gaseous IrH (name: iridium monohydride) was studied in ωB97M-V//ωB97X-D3(BJ) (remark: not checked against measurements), where its vertical ionization energy equals 8.81 eV and its adiabatic ionization energy equals 8.81 eV.

Within B2GP-PLYP-D3(BJ)//ωB97X-D3(BJ), gaseous Te(SiMe3)Cl (name: chloro(trimethylsilyl)tellurium) (remark: not checked against measurements) is found to have a vertical ionization energy of 8.10 eV, an adiabatic ionization energy of 7.88 eV, a vertical electron affinity of 0.58 eV, an adiabatic electron affinity of 1.72 eV and an anion vertical detachment energy of 2.76 eV.